Calculated properties

DD-r²SCAN gives Mg on Ti's site in tetragonal SrTiO3 [I4/mcm] (net spin 1 μB at charge -1 and 0 μB at charge -2) (remark: one charge is never the lowest (negative U); depends on the cell's size; may include a distortion of the host itself; from an extrapolated curve; such barriers missed their lab check, and real ones can be far lower) a Marcus activation energy for electron capture by the defect in charge state -1 of 0.86 eV, a classical h⁺ capture barrier (CCD curve crossing, q_initial = -2) of 0.09 eV and a nonradiative hole capture barrier in the Marcus approximation, charge state -2 before capture of 0.10 eV.
HSE06 gives a Zn vacancy in zincblende ZnTe (total spin moment of 0 μB in the 0 charge state and 1 μB in the -1 charge state) (remark: the spin is unsure; one vibration describes it poorly; from an extrapolated curve; such barriers missed their lab check, and real ones can be far lower) a Marcus activation energy for electron capture by the defect in charge state 0 of 0.14 eV and a nonradiative hole capture barrier in the Marcus approximation, charge state -1 before capture of 0.16 eV.
HISS gives a Co dopant on a Si site in sinoite (Si2N2O) (total spin moment of 5 μB in the 0 charge state and 4 μB in the -1 charge state) (remark: the carrier changes its orbital on the way; a real capture probably passes through an excited state; such barriers missed their lab check, and real ones can be far lower) a nonradiative hole capture barrier in the Marcus approximation, charge state -1 before capture of 0.08 eV.
HISS gives a complex of a Ge dopant on a Si site and an Al dopant on a Si site in α-quartz SiO2 (total magnetic moment 2 μB for q = +1 and 1 μB for q = 0, metastable configuration at q = +1) (remark: the pair isn't bound at some charges; the carrier changes its orbital on the way; from an extrapolated curve; such barriers missed their lab check, and real ones can be far lower) a nonradiative hole capture barrier in the Marcus approximation, charge state 0 before capture of 0.13 eV.
HSE06 gives a complex of an As vacancy and a Se dopant on an As site in zincblende GaAs [#216] (total spin moment of 1 μB in the +1 charge state and 0 μB in the 0 charge state) (remark: one charge is never the lowest (negative U); other motions may carry the capture; one vibration describes it poorly; from an extrapolated curve; such barriers missed their lab check, and real ones can be far lower) a Marcus activation energy for electron capture by the defect in charge state +1 of 0.19 eV.
HISS gives H at an interstitial site in wurtzite BeO [#186] (total magnetic moment 0 μB for q = +1 and 1 μB for q = 0, metastable configuration at q = +1) (remark: one charge is never the lowest (negative U); other motions may carry the capture; one vibration describes it poorly; the carrier changes its orbital on the way; such barriers missed their lab check, and real ones can be far lower) a nonradiative hole capture barrier in the Marcus approximation, charge state 0 before capture of 0.28 eV.
HISS predicts that a complex of an O vacancy and a C dopant on an O site in monoclinic HfO2 (4-fold Hf-coordinated O site (mean distance 2.20 Å) and 3-fold Hf-coordinated O site (mean distance 2.08 Å), total magnetic moment 1 μB for q = +1 and 0 μB for q = 0) (remark: one charge is never the lowest (negative U); the host also self-traps holes; such barriers missed their lab check, and real ones can be far lower) has a nonradiative hole capture barrier in the Marcus approximation, charge state 0 before capture of 0.79 eV.
DD-r²SCAN predicts that a Zn dopant on a Ti site in rutile (TiO2) (total spin moment of 1 μB in the -1 charge state and 0 μB in the -2 charge state) (remark: one charge is never the lowest (negative U); depends on the cell's size; from an extrapolated curve; such barriers missed their lab check, and real ones can be far lower) has a Marcus activation energy for electron capture by the defect in charge state -1 of 0.55 eV.
HSE06 gives an Al dopant on a Zr site in HfZrO4 [#7] (total spin moment of 1 μB in the 0 charge state and 0 μB in the -1 charge state) (remark: the same atoms are lower as another defect; from an extrapolated curve; such barriers missed their lab check, and real ones can be far lower) a Marcus activation energy for electron capture by the defect in charge state 0 of 1.81 eV.
r2SCAN predicts that a complex of Si on the N site and an Al dopant on a Si site in beta-Si3N4 (at the N site with 3 Si neighbors (average distance 1.73 Å), spin moment 1 μB in the +3 charge state and 0 μB in the +2 charge state, with the +3 charge state in a metastable structure) (remark: it has rearranged away from the named sites; one charge is never the lowest (negative U); one charge would lose its carrier to a band; from an extrapolated curve; such barriers missed their lab check, and real ones can be far lower) has a nonradiative hole capture barrier in the Marcus approximation, charge state +2 before capture of 0.49 eV.
DD-r²SCAN gives a complex of a N vacancy and a B dopant on a Ga site in wurtzite GaN [#186] (total magnetic moment 1 μB for q = +2 and 0 μB for q = +1, metastable configuration at q = +1) (remark: one charge is never the lowest (negative U); such barriers missed their lab check, and real ones can be far lower) a Marcus activation energy for electron capture by the defect in charge state +2 of 0.74 eV, a classical h⁺ capture barrier (CCD curve crossing, q_initial = +1) of 0.00 eV and a nonradiative hole capture barrier in the Marcus approximation, charge state +1 before capture of 0.00 eV.
DD-r²SCAN gives a complex of a Si vacancy and C on the Si site in 4H-SiC (h and k Si sites, moment 0 μB for q = 0 and 1 μB for q = -1, metastable structure for q = -1) (remark: the spin is unsure; may be a broken-symmetry spin state; such barriers missed their lab check, and real ones can be far lower) a nonradiative hole capture barrier in the Marcus approximation, charge state -1 before capture of 1.45 eV.
r2SCAN gives a complex of an O vacancy and a Li dopant on a Ga site in beta-Ga2O3 [#12] (Ga site with 6 O neighbours at a mean 2.00 Å and O site with 3 Ga neighbours at a mean 1.87 Å, magnetic moment 1 μ_B at q = -1 and 0 μ_B at q = -2, metastable configuration at q = -1) (remark: one charge is never the lowest (negative U); the host also self-traps holes; such barriers missed their lab check, and real ones can be far lower) a nonradiative hole capture barrier in the Marcus approximation, charge state -2 before capture of 0.06 eV.
HSE06 predicts that a Te dopant on an O site in α-Al2O3 (total spin moment of 0 μB in the +4 charge state and 1 μB in the +3 charge state) (remark: it has rearranged away from the named sites; one charge is never the lowest (negative U); an unsure charge correction; such barriers missed their lab check, and real ones can be far lower) has a Marcus activation energy for electron capture by the defect in charge state +4 of 1.58 eV, a classical h⁺ capture barrier (CCD curve crossing, q_initial = +3) of 0.66 eV and a nonradiative hole capture barrier in the Marcus approximation, charge state +3 before capture of 0.53 eV.
HISS predicts that a P dopant on an O site in rutile SnO2 [#136] (total magnetic moment 0 μB for q = +7 and 1 μB for q = +6, metastable configuration at q = +6) (remark: it has rearranged away from the named sites; one charge is never the lowest (negative U); an unsure charge correction; from an extrapolated curve; such barriers missed their lab check, and real ones can be far lower) has a Marcus activation energy for electron capture by the defect in charge state +7 of 0.16 eV and a nonradiative hole capture barrier in the Marcus approximation, charge state +6 before capture of 0.38 eV.
DD-r²SCAN gives interstitial C in monoclinic ZrO2 [P21/c] (net spin 1 μB at charge -3 and 0 μB at charge -4, in a metastable form at charge -3) (remark: one charge is never the lowest (negative U); the same atoms are lower as another defect; the host also self-traps holes; such barriers missed their lab check, and real ones can be far lower) a nonradiative hole capture barrier in the Marcus approximation, charge state -4 before capture of 1.24 eV.
r2SCAN predicts that Pt on Al's site in wurtzite AlN [P63mc] (net spin 2 μB at charge -1 and 1 μB at charge -2) (remark: such barriers missed their lab check, and real ones can be far lower) has a Marcus activation energy for electron capture by the defect in charge state -1 of 0.32 eV and a nonradiative hole capture barrier in the Marcus approximation, charge state -2 before capture of 1.57 eV.
r2SCAN predicts that a complex of O at an interstitial site and a Si vacancy in zincblende SiGe (chemically ordered alloy, total spin moment of 0 μ_B in the 0 charge state and 1 μ_B in the -1 charge state) (remark: the same atoms are lower as another defect; such barriers missed their lab check, and real ones can be far lower) has a Marcus activation energy for electron capture by the defect in charge state 0 of 0.39 eV and a nonradiative hole capture barrier in the Marcus approximation, charge state -1 before capture of 0.18 eV.
HISS predicts that Co on La's site in hexagonal La2O3 [P-3m1] (net spin 4 μB at charge 0 and 3 μB at charge -1) (remark: the host also self-traps holes; such barriers missed their lab check, and real ones can be far lower) has a nonradiative hole capture barrier in the Marcus approximation, charge state -1 before capture of 0.16 eV.
DD-r²SCAN gives a complex of F at an interstitial site and Zn on a lattice site in diamond cubic Si (total spin moment of 1 μB in the 0 charge state and 0 μB in the -1 charge state) (remark: such barriers missed their lab check, and real ones can be far lower) a Marcus activation energy for electron capture by the defect in charge state 0 of 0.49 eV and a nonradiative hole capture barrier in the Marcus approximation, charge state -1 before capture of 0.11 eV.
r2SCAN predicts that a complex of H at an interstitial site and Si on a lattice site in diamond (C) (total magnetic moment 1 μB for q = 0 and 0 μB for q = -1, metastable configuration at q = 0) (remark: the pair isn't bound at some charges; such barriers missed their lab check, and real ones can be far lower) has a Marcus activation energy for electron capture by the defect in charge state 0 of 1.15 eV.
r2SCAN predicts that a vacancy of As in zinc-blende AlAs [F-43m] (net spin 1 μB at charge +2 and 0 μB at charge +1) (remark: one charge is never the lowest (negative U); other motions may carry the capture; from an extrapolated curve; such barriers missed their lab check, and real ones can be far lower) has a Marcus activation energy for electron capture by the defect in charge state +2 of 0.58 eV.
r2SCAN gives a Se dopant on an O site in bixbyite In2O3 (total spin moment of 1 μB in the +5 charge state and 0 μB in the +4 charge state) (remark: it has rearranged away from the named sites; one charge is never the lowest (negative U); an unsure charge correction; one charge would lose its carrier to a band; the host also self-traps holes; from an extrapolated curve; such barriers missed their lab check, and real ones can be far lower) a nonradiative hole capture barrier in the Marcus approximation, charge state +4 before capture of 0.54 eV.
HSE06 predicts that a Cu dopant on an Y site in cubic Y2O3 (at the Y site with 6 O neighbors (average distance 2.28 Å), spin moment 2 μB in the 0 charge state and 1 μB in the -1 charge state, with the 0 charge state in a metastable structure) (remark: the carrier changes its orbital on the way; the host also self-traps holes; such barriers missed their lab check, and real ones can be far lower) has a nonradiative hole capture barrier in the Marcus approximation, charge state -1 before capture of 0.00 eV.